{"compound": "chalcopyrite MgSiAs2", "system": "substitutional Mn impurity at the Mg site (Mn_Mg), 1 in 10", "method": "PBEsol", "net spin moment of the cell [μB]": 5, "largest spin moment on one atom [μB]": 4.062}
{"compound": "MgVO3", "space_group": "Cmcm, orthorhombic", "system": "substitutional Ni impurity at the vanadium site (Ni_V), 25% Ni", "method": "r2SCAN", "net spin moment of the cell [μB]": 5}
{"compound": "PtPd9Ag2", "space_group": "P4/mmm, tetragonal", "system": "neutral vacancy on the Ag sublattice (V_Ag), 24-atom cell", "method": "r2SCAN", "largest shift of a host atom [Å]": 0.078}
{"compound": "delta-Pd2Al3", "space_group": "P-3m1, trigonal", "system": "substitutional Fe impurity at the Al site (Fe_Al) (11-fold site), 1 in 18", "method": "r2SCAN", "substitution energy [eV]": 1.96}
{"compound": "V3B2", "space_group": "P4/mbm, tetragonal", "system": "(100) surface plane, 5.7 Å film", "method": "LDA", "density of states within about 0.2 eV of the Fermi level [states/eV per atom]": 0.936}
{"compound": "CaHfV2O8", "space_group": "I-4m2, tetragonal", "method": "PBEsol", "elastic constant C33 [GPa]": 349.8, "elastic constant C44 [GPa]": 46.27, "Poisson's ratio (Hill average)": 0.333, "longitudinal speed of sound in a polycrystal [km/s]": 6.699, "transverse speed of sound in a polycrystal [km/s]": 3.353, "elastic Debye temperature [K]": 484.6}
{"compound": "luzonite (Cu3AsS4)", "system": "substitutional Zn impurity at the As site (Zn_As), 1 in 5", "method": "r2SCAN", "substitution energy [eV]": -1.13}
{"compound": "PdGa3Sn", "space_group": "P21/m", "system": "(010) surface, 5.8 Å film", "method": "PBEsol", "work function [eV]": 4.43}
{"compound": "AgBrCl", "system": "neutral vacancy on the Br sublattice (V_Br) in a sheet, 36-atom cell, from the pure elements", "method": "MS-PBEl", "remark": "doubtful: it includes the strain energy of another functional's geometry", "formation energy [eV]": 0.36}
{"compound": "L12 TiPd3", "space_group": "Pm-3m, cubic", "system": "substitutional Ru impurity at the Ti site (Ru_Ti), 1 in 8", "method": "r2SCAN", "lattice constant a [Å]": 3.902, "mean distance from the doped site to its 12 nearest neighbours [Å]": 2.780, "change in volume per atom [%]": 0.271}
{"compound": "ScInS3", "space_group": "Cmc21", "system": "sheet, 2 layers", "method": "r2SCAN+D3(BJ)", "electron affinity [eV]": 4.50}
{"compound": "Ti3WIr2", "system": "(110) film, about 9 Å thick ({110} on the underlying cubic axes), with Rh for the outermost Ir", "method": "r2SCAN", "density of states within about 0.2 eV of the Fermi level [states/eV per atom]": 0.863}
{"compound": "LaTl5Te4", "space_group": "C2/m, monoclinic", "system": "(010) surface plane, 9.2 Å film", "method": "N12", "ionization potential [eV]": 4.12}
{"compound": "ZrTi2Pt2NiGe3", "space_group": "Cm, monoclinic", "method": "r2SCAN+rVV10", "mean electron effective mass [electron masses]": 1.18}
{"compound": "Sn2Ge3S2Se3", "space_group": "Cm, monoclinic", "system": "substitutional Ga impurity at the Ge site (Ga_Ge) (site 1 of 3), 1 in 9", "method": "PBEsol", "lattice constant a [Å]": 6.898, "lattice constant b [Å]": 3.951, "mean distance from the doped site to its 6 nearest neighbours [Å]": 2.769, "change in volume per atom [%]": -1.348}
{"compound": "TaFe4In", "space_group": "F-43m, cubic", "method": "r2SCAN+SOC", "density of states within about 0.4 eV of the Fermi level [states/eV per atom]": 0.644, "largest spin moment on one atom [μB]": 2.405, "largest orbital moment on one atom, in size [μB]": 0.060}
{"compound": "Sb2Te5", "system": "neutral Sb vacancy in a sheet, 35-atom cell", "method": "PBEsol", "height between the outermost atoms [Å]": 4.442, "mean outward shift of the defect site's first shell of neighbours [Å]": -0.854, "largest shift of a host atom [Å]": 2.356}
{"compound": "Ga7AlN6P2", "space_group": "Pm, monoclinic", "system": "neutral vacancy on the P sublattice (V_P) (next to 4 Ga), 32-atom cell", "method": "r2SCAN", "theoretical widest gap near the Fermi level [eV]": 1.299, "theoretical gap between filled and empty levels [eV]": 0.000}
{"compound": "Ge5SiC", "space_group": "Imm2, orthorhombic", "method": "r2SCAN+SOC", "density of states within about 0.4 eV of the Fermi level [states/eV per atom]": 0.083}
{"compound": "Mg3RuRh2Sn3", "space_group": "P-62m, hexagonal", "method": "HSE06", "remark": "doubtful: it includes the strain energy of another functional's geometry", "formation energy [eV per atom]": -0.48}
{"compound": "NaGaGeO4", "space_group": "I-4, tetragonal", "system": "substitutional S impurity at the O site (S_O), 1 in 20", "method": "HSE06", "theoretical widest gap near the Fermi level [eV]": 4.360, "theoretical gap between filled and empty levels [eV]": 4.360}
{"compound": "Ba2V2O7", "space_group": "C2/m", "system": "(110) surface, 12.3 Å film", "method": "r2SCAN", "electron affinity [eV]": 2.17}
{"compound": "La2Rh2In", "space_group": "P4/mbm, tetragonal", "system": "(100) surface plane, 11.4 Å film", "method": "HSE06", "remark": "doubtful: it includes the strain energy of another functional's geometry", "surface energy [J/m²]": 1.00}
{"compound": "Ir6CoGa5", "space_group": "Immm, orthorhombic", "system": "(001) surface plane, 6.4 Å film", "method": "PBEsol", "net magnetic moment [μB per atom]": 0.02}